{"compound": "monoclinic HfO2", "space_group": "P21/c, No. 14", "system": "Hf interstitial (Hf(i)), total magnetization (μB): 1 for q = +1, 0 for q = 0, metastable minimum for q = 0", "method": "DD-r²SCAN", "remark": "such values missed their lab check", "vertical photoluminescence energy for electron capture at charge +1 [eV]": 0.43, "vertical excitation energy from the defect level to the CBM, initial charge state 0 [eV]": 1.90}